[r2SCAN+D3(BJ)+SOC] trigonal Zn2HgSSe2 (space group P3m1): volume = 23.2 Å³ per atom
[r2SCAN+D3(BJ)] orthorhombic SO2Cl2 (sulfuryl chloride) (space group Fdd2) (remark: doubtful): volume = 21.2 Å³ per atom
[PET-OMAD-S (machine-learned potential)] rhombohedral Pb7S5Se2 (space group R3m): volume = 27.4 Å³ per atom
[rev-vdW-DF2] orthorhombic Nb3Ta2 (space group Fmmm): volume = 18.0 Å³ per atom